HSEsol predicts that HfZr2TiO8 [I-4] has a calculated maximum bandgap in the neighbourhood of the Fermi energy of 5.027 eV and a calculated E_gap (HOMO-LUMO) of 5.027 eV.

r2SCAN0 predicts that In2Ga2AlP5 [Cm] has a calculated maximum bandgap in the neighbourhood of the Fermi energy of 2.581 eV and a calculated E_gap (HOMO-LUMO) of 2.581 eV.

GGA-PBE gives In substituting for Cd (site 4 of 4) in MgCd4ZnTe6 [Cm] (1 in 12) a calculated maximum bandgap in the neighbourhood of the Fermi energy of 0.633 eV and a calculated E_gap (HOMO-LUMO) of 0.000 eV.

r2SCAN+D4 predicts that a neutral Se vacancy (next to 2 Bi and 4 Sb) in Bi2Sb2Se3Te3 [P1] (30-atom cell) has a calculated maximum bandgap in the neighbourhood of the Fermi energy of 0.458 eV and a calculated E_gap (HOMO-LUMO) of 0.458 eV.

GGA-PBEsol gives the neutral V_O defect (site 2 of 4) in SrPbTi2O6 [Amm2] (30 atoms/cell) a calculated maximum bandgap in the neighbourhood of the Fermi energy of 1.474 eV and a calculated E_gap (HOMO-LUMO) of 0.102 eV. In experiments on Pb0.5Sr0.5TiO3 (alloy), the optical gap is 3.55 eV (film).

LDA gives the Ge_In defect in a sheet of InS (indium monosulfide) (with 12.5% germanium) a calculated maximum bandgap in the neighbourhood of the Fermi energy of 1.077 eV and a calculated E_gap (HOMO-LUMO) of 0.000 eV.

GGA-PBE predicts that LaYAlGaO6 [R3] has a calculated maximum bandgap in the neighbourhood of the Fermi energy of 4.522 eV and a calculated E_gap (HOMO-LUMO) of 4.522 eV.

HSE06 gives InGa3Al2P6 [P3m1] a calculated maximum bandgap in the neighbourhood of the Fermi energy of 1.802 eV and a calculated E_gap (HOMO-LUMO) of 1.802 eV.

LDA predicts that the neutral V_O defect (site 1 of 5) in ordered Mg0.125Zn0.875O [Amm2] (32 atoms/cell) has a calculated maximum bandgap in the neighbourhood of the Fermi energy of 1.675 eV and a calculated E_gap (HOMO-LUMO) of 1.675 eV.

GGA-PBE predicts that the neutral Cu_i defect in ScGaO3 [Cm] (30 atoms/cell) has a calculated maximum bandgap in the neighbourhood of the Fermi energy of 1.072 eV and a calculated E_gap (HOMO-LUMO) of 0.000 eV.

GGA-PBEsol predicts that the Pb_In defect in Y2Sc2InN5 [R3m] (1 out of 4) has a calculated maximum bandgap in the neighbourhood of the Fermi energy of 0.372 eV and a calculated E_gap (HOMO-LUMO) of 0.000 eV.

optB88-vdW predicts that Sn substituting for Sb (site 2 of 2) in a sheet of Sb4S3Te3 (1 in 8) has a calculated maximum bandgap in the neighbourhood of the Fermi energy of 0.590 eV and a calculated E_gap (HOMO-LUMO) of 0.000 eV.